Calculated properties

r2SCAN predicts that Fe2Rh3Al (P-3m1) has a formation energy of -0.55 eV per atom.
r2SCAN predicts that Zn2SnON2 (I-4m2) has a formation energy of -0.59 eV per atom.
r2SCAN predicts that CaNiN (P42/mmc) has a formation energy of -0.76 eV per atom.
r2SCAN+U gives CuNiMn2O6 (P1) a formation energy of -1.53 eV per atom.
r2SCAN predicts that CaYIr4 (P63mc) has a formation energy of -0.73 eV per atom.
r2SCAN gives Hf4CN3 (Pm-3m) a formation energy of -1.73 eV per atom.
r2SCAN predicts that Y3Cu2Al7 (R-3m) has a formation energy of -0.54 eV per atom.
r2SCAN gives BiBeSiBO6 (Pca21) a formation energy of -2.42 eV per atom.